Simulation summary

Calculations on the (11-20) surface of CdZnO2 [P3m1] (6.7 Å film) with PBEsol0 yield a calculated VBM–CBM gap of 2.98 eV.